{"compound": "tetragonal Al4Co5Hf", "space_group": "P4/mmm", "method": "r²SCAN", "enthalpy of formation [eV atom⁻¹]": -0.47}